Computed values

r²SCAN+rVV10 with HSE06 band edges run on monolayer WSe2 on W(100) (remark: this method failed a lab check: a barrier's change between two contacts, against spectra) finished: n-SBH = 0.691 eV, p-SBH = 1.058 eV
r²SCAN with HSE06 band edges run on platinum silicide/InAlP2(001) interface (remark: this method failed a lab check: a barrier's change between two contacts on one III–V crystal; this method failed a lab check: a barrier's change between two nitrides or other such compounds on Si or Ge) finished: n-SBH = 1.28 eV, p-SBH = 0.95 eV
r²SCAN with hybrid band edges run on a-Ga0.8Si0.2O1.6/4H-SiC interface (remark: a learned potential made the glass; this method failed a lab check: barrier for electrons) finished: conduction band discontinuity ΔE_c (positive if higher in Ga0.8Si0.2O1.6) = -0.458 eV
r²SCAN with HSE06 band edges run on lutetium diboride/α-Ga2O3(0001) interface (remark: this method failed its lab check) finished: n-SBH = -0.37 eV, p-SBH = 5.00 eV
r²SCAN+rVV10 with HSE06 band edges run on tantalum(110) (Im-3m)/silica(100) (P41212) interface (remark: this method failed a lab check: a barrier's change between two metals on one substrate) finished: n-SBH = 2.75 eV, p-SBH = 4.81 eV
r²SCAN+rVV10 with HSE06 band edges run on 1L-GaTe supported on tungsten disilicide (110) (remark: this method failed a lab check: a barrier's change between two contacts, against spectra) finished: n-SBH = 0.459 eV, p-SBH = 1.663 eV
r²SCAN with HSE06 band edges run on Pd on CdTe(110) (remark: this method failed a lab check: a barrier's change between two contacts on one III–V crystal; this method failed a lab check: a barrier's change between two nitrides or other such compounds on Si or Ge) finished: n-SBH = 0.24 eV, p-SBH = 1.00 eV; vs experimental value: Pd on CdTe: Schottky barrier for electrons 0.86 eV (300 K, n-type, highest reported value)
r²SCAN+rVV10 with HSE06 band edges run on molybdenum dioxide (010) (P21/c)/zirconia(111) (Fm-3m) interface (remark: this method failed a lab check: a barrier's change between two metals on one substrate) finished: n-SBH = 2.19 eV, p-SBH = 2.81 eV